Simulation summary

When gold-197 Mössbauer spectra of Au2 Li2 Rb1 Sb2 in R3̄m, no. 166 is calculated with r2SCAN+rVV10, the QS(Au) is 2.50 mm/s, the zz component of the Au electric-field-gradient tensor in its principal axis system is 23.5 ×10²¹ V/m² and the electric field gradient asymmetry η at the gold nucleus is 0.00.

We ran DFT (r2SCAN) on gold-197 Mössbauer spectra of Au2 Ca2 Sn1 in C2/c, no. 15 and found that its QS(Au) is 4.11 mm/s, its zz component of the Au electric-field-gradient tensor in its principal axis system is 38.3 ×10²¹ V/m² and its electric field gradient asymmetry η at the gold nucleus is 0.25.